Calculated properties

Within DFT-r2SCAN, monoclinic Rb2CuAgZn2Se4 (C2/m) is found to have a lowest q = 0 optical phonon frequency ν_opt (minus sign if imaginary) of 22.67 1/cm, a ⟨ε_∞⟩ of 5.013 and a directionally averaged long-wavelength refractive index of 2.239.
Within HISS, Sr2EuAl (P4mm) is found to have a lowest q = 0 optical phonon frequency ν_opt (minus sign if imaginary) of 52.31 1/cm.
tetragonal V2Sn (I4/mmm) (at a pressure of 9 GPa) was studied in DFT-HSE06, where its lowest q = 0 optical phonon frequency ν_opt (minus sign if imaginary) equals 200.0 1/cm.
rhombohedral Na2SrPbI6 (R3) was studied in DFT-PBEsol, where its lowest q = 0 optical phonon frequency ν_opt (minus sign if imaginary) equals 28.28 1/cm, its ⟨ε_∞⟩ equals 4.230, its directionally averaged long-wavelength refractive index equals 2.057 and its refractive index difference n_e − n_o equals 0.007.
monoclinic MgHfSiO5 (Cc) was studied in DFT-PBEsol, where its lowest q = 0 optical phonon frequency ν_opt (minus sign if imaginary) equals 86.07 1/cm, its ⟨ε_∞⟩ equals 3.425 and its directionally averaged long-wavelength refractive index equals 1.851.
Hf2SnSiO8 (Cmm2) was studied in BEEF-vdW, where its lowest q = 0 optical phonon frequency ν_opt (minus sign if imaginary) equals 82.08 1/cm.
Within DFT-r2SCAN, CuHg2InTe4 (Cm) is found to have a lowest q = 0 optical phonon frequency ν_opt (minus sign if imaginary) of 19.66 1/cm.
tetragonal Cd5S2Te3 (I-4m2) was studied in DFT-r2SCAN, where its lowest q = 0 optical phonon frequency ν_opt (minus sign if imaginary) equals 29.55 1/cm, its mean κ_lat (T = 300 K) equals 3.598 W m⁻¹ K⁻¹, its lattice thermal conductivity perpendicular to the c axis at 300 K equals 4.057 W m⁻¹ K⁻¹ and its mean κ_lat of the monoisotopic crystal at T = 300 K equals 3.647 W m⁻¹ K⁻¹.